Calculated properties

According to r²SCAN+rVV10, a loss peak (mostly the O-H stretch of hydrogen-bonded OH bonded to Si) in the infrared difference spectrum (after less before, reacting groups only, field normal to the surface, 20 cm-1 line width) of the step O-H* + (O)2HfCl2* → (O)3HfCl* + HCl (earlier: HfCl4 binds at O-H and loses Cl as HCl, then the grafted group loses Cl as HCl to another O-H) on a-SiO2 terminated by OH at an areal density of 4.1 nm⁻² (computational cell 1.5 nm² in area) (remark: not checked against measurements; one small patch, and a learned potential made the glass; the product may have lower forms) has a loss of infrared intensity per cell, expressed as that of a single line of equal height of 160 km/mol.